First-principles data

NpSn3 (space group P4/mmm) by SOGGA11 -> density of states within about 0.4 eV of the Fermi level 1.685 states/eV per atom, largest spin moment on one atom 3.631 μB [observed: NpSn3 (AuCu3 type, Pm-3m): ordered moment 0.29 μB (for Np, from Mössbauer effect, not neutrons)]
Fe5Co3B8 (space group Cm), Pd substituting for Co (site 1 of 2), 1 in 6 by PBEsol -> density of states within about 0.4 eV of the Fermi level 0.714 states/eV per atom, spin polarisation near the Fermi level -54.55 %, net spin moment of the cell 9.572 μB, largest spin moment on one atom 1.229 μB
tetragonal ZnNi₁₂Cr₃ (space group P4/mmm), Pd dopant on a Ni site (site 1 of 5), 4.17% Pd by r2SCAN -> density of states within about 0.4 eV of the Fermi level 1.105 states/eV per atom, spin polarisation near the Fermi level 25.19 %, net spin moment of the cell 17.55 μB, largest spin moment on one atom 2.902 μB
trigonal TaZrHfS₆ (space group P312), neutral Hf interstitial, 27-atom cell by r2SCAN -> density of states within about 0.4 eV of the Fermi level 0.393 states/eV per atom
Ti6Ga2C (space group P4/mmm), W substituting for Ti (12-fold site), 1 in 24 by SG4 -> density of states within about 0.4 eV of the Fermi level 0.999 states/eV per atom
tetragonal Pt₈Sb (space group I4/mmm), neutral Pt vacancy (next to 11 Pt and 1 Sb), 27-atom cell by HSE06 -> density of states within about 0.4 eV of the Fermi level 0.709 states/eV per atom
SrTcO3 (space group Imma), neutral Sr vacancy, 30-atom cell by OFR2 -> density of states within about 0.4 eV of the Fermi level 0.617 states/eV per atom
Ta3W3Mo (space group Cm), Nb substituting for W (site 1 of 3), 1 in 12 by LDA -> density of states within about 0.4 eV of the Fermi level 0.677 states/eV per atom